First-principles data

According to r2SCAN meta-GGA, BaGa2Ge2 (space group I4/mmm) has a V/N of 23.6 Å3/atom. According to HSE06 hybrid DFT, trigonal Ba3Zr2PbO9 (space group P-3m1) has a V/N of 15.0 Å3/atom. According to RS-DDH, PH2F3 (space group Cmcm) has a computed energy band gap of 11.75 eV. According to DFT (PBEsol), tetragonal MnWV4 (space group I-4m2) has a magnetization M of 0.29 μB/atom. At the MACE-MPA-0 (machine-learned potential) level, trigonal Ga5AlSb4As2 (space group P3m1) shows a compression modulus of 42 GPa. At the DSH+SOC level, trigonal LaY2LuO6 (space group P3m1) shows a computed energy band gap of 6.72 eV. According to MACE-MPA-0 (machine-learned potential), orthorhombic Mg2HgZnTe4 (space group Pmm2) ((100)-plane biaxial strain: +1.6%) has a total energy per atom referenced to zero strain of 3.601 meV per atom and a mean in-plane stress σ_∥ (positive = tensile) of 1.055 GPa. According to LDA (VWN), orthorhombic MnCo (space group Pmma) (at 8 gigapascals) has a computed energy band gap of 0.00 eV.